Computed values

According to r²SCAN, BaTiO$_3$ (No. 99) (tetragonal perovskite structure, in tension along [101], other stresses relaxed) (remark: in r2SCAN the structure is unstable, or nearly so, even before it's strained) has an elastic strain energy per atom under a tensile strain of 10% of 37.0 meV atom⁻¹ and an elastic strain energy per atom under a tensile strain of 12.5% of 54.2 meV atom⁻¹.
At the r2SCAN + Kubo-Greenwood on PBEsol geometries level, randomly distributed Pd_Al substitutional defects in Al (No. 225) (2.9 per 100 lattice sites, atoms at rest, averaged over directions) shows a residual (zero-temperature) resistivity of 5.5 uOhm cm and a concentration-normalised residual resistivity of the defects of 1.9 μΩ cm per % of sites.
At the r2SCAN-D4//ωB97X-D3(BJ) level, the gas-phase dissociative ionization e⁻ + GaCl2(hfac) → GaCl(hfac)⁺ + Cl + 2 e⁻ (hfac: hexafluoroacetylacetonato) (remark: not checked against measurements) shows a thermodynamic threshold (T = 0 K) of 11.72 eV.
According to rev-vdW-DF2, the band of the symmetric Hf-Cl stretch of Cl bonded to Hf (one mode per cell) at the reacting site after the step HfCl4 → HfCl3* + Cl* on m-WO$_3$(001) surface without adsorbates (1.1 nm² cell) (remark: the product may have lower forms) has an avg. bond length (stretching bonds) of 2.308 Å.
At the r2SCAN+rVV10 level, TiO$_2$ (anatase, 16 f.u.) with Ti partially replaced by 2 Y and 1 Mo (lowest arrangement found, stress-free, space group P1) (remark: not checked against measurements) shows a mean bond distance around Ti of 1.938 Å, an effective coordination number of Ti of 5.6, a mean bond distance around Mo of 1.871 Å, an effective coordination number of Mo of 5.3, a mean bond distance around Y of 2.208 Å and an effective coordination number of Y of 5.8.
According to r²SCAN, an O atom (bonded to 3 Ga; 3.12 Å from the defect) at an O vacancy with one H 2.9 Å away (charge -1; as H on metal; the missing O was bonded to 3 Ga; the metals nearest to the vacant site are Ga at 1.3 Å, Ga at 1.6 Å, Ga at 2.6 Å, Ga at 3.5 Å and Ga at 3.5 Å) in Ga$_2$O$_3$ in the amorphous phase (remark: such values missed their lab check; a learned potential made the glass; metals trap two of the electrons) has a ¹⁷O NMR quadrupolar coupling parameter C_Q of 4.69 MHz and a quadrupolar asymmetry parameter η$_Q$ of 0.66.
According to ωB97M-V//ωB97X-D3(BJ), gaseous NbF4(NHtBu) (name: (tert-butylamido)tetrafluoroniobium) (remark: not checked against measurements; the ion is at best metastable) has an adiabatic ionization energy of 9.01 eV.
At the HSE06 level, Ru_Te in free-standing monolayer 2H-MoTe$_2$ (remark: such sites, shapes and spins missed their lab check) shows a μ$_{spin}$, net, at charge +1 of 3 μ_B, a Ru–Mo bond length to the nearest neighbor (q = +1) of 2.55 Å, a Bader (QTAIM) charge of the Ru atom, q = +1 of -0.08 e, a μ$_{spin}$, net, at charge 0 of 0.0 μ_B, a Ru–Mo bond length to the nearest neighbor (q = 0) of 2.33 Å and a Bader (QTAIM) charge of the Ru atom, q = 0 of -0.35 e.